Computed values

r²SCAN+rVV10 run on C₁₄H₈ClCuN₄ (No. 13) finished: hole mass (along a) = 3.3 m_e
r²SCAN+rVV10 run on P-Cu₂MoS₄ finished: hole mass (in the ab plane) = 1.2 m_e, hole mass (along c) = 1.0 m_e
r²SCAN+rVV10 run on tetragonal CsPb₂Br₅ (No. 140) finished: hole mass (in the ab plane) = 1.7 m_e, hole mass (along c) = 5.8 m_e
r²SCAN+rVV10 run on Na₂UNp₂Se₆ (No. 12) finished: hole mass (at 2° from a) = 0.54 m_e, hole mass (along b) = 0.96 m_e, hole mass (at 2° from the normal to the ab plane) = 19 m_e
r²SCAN+rVV10 run on (NH₄)₂MoO₄ (No. 12) finished: hole mass (at 6° from a) = 5.2 m_e, hole mass (along b) = 6.6 m_e, hole mass (at 6° from the normal to the ab plane) = 24 m_e
r2SCAN meta-GGA run on CaMg₃₀ZnO₃₂ (No. 123) finished: hole mass (in the ab plane) = 23 m_e, hole mass (along c) = 0.73 m_e
r²SCAN+rVV10 run on C₆H₁₁BrO₂ (No. 14) finished: hole mass (along b) = 3.4 m_e, hole mass (normal to the ab plane) = 14 m_e
r²SCAN+rVV10 run on InNF (No. 12) finished: hole mass (along b) = 0.59 m_e, hole mass (along a) = 1.3 m_e
r2SCAN meta-GGA run on PtInF₆ (No. 2) finished: hole mass (at 19° from [1−1−1]) = 16 m_e, hole mass (at 12° from [1−11]) = 29 m_e
r²SCAN+rVV10 run on Sr3BiAs (Pmmn) finished: hole mass (along b) = 0.36 m_e, hole mass (along a) = 1.8 m_e, hole mass (along c) = 3.7 m_e
r²SCAN+U run on PdCr₂O₆ (No. 58) finished: hole mass (along b) = 4.1 m_e, hole mass (along a) = 4.1 m_e, hole mass (along c) = 6.3 m_e
r²SCAN+U run on stibivanite (VSb₂O₅) (No. 15) finished: hole mass (at 2° from c) = 4.8 m_e, hole mass (at 2° from the normal to the bc plane) = 17 m_e
r2SCAN meta-GGA run on RbSc(CO₃)₂ (No. 15) finished: hole mass (along b) = 3.2 m_e, hole mass (at 6° from a) = 3.5 m_e, hole mass (at 6° from the normal to the ab plane) = 30 m_e
r²SCAN+U run on Cr₄OF₁₁ (No. 1) finished: hole mass (at 17° from a) = 26 m_e, hole mass (at 2° from the normal to the ac plane) = 35 m_e
r²SCAN+rVV10 run on TlYCdCl₆ (No. 163) finished: hole mass (in the ab plane) = 1.9 m_e, hole mass (along c) = 0.90 m_e
r2SCAN meta-GGA run on SmAsO4 (I41/a) finished: hole mass (in the ab plane) = 3.6 m_e, hole mass (along c) = 6.9 m_e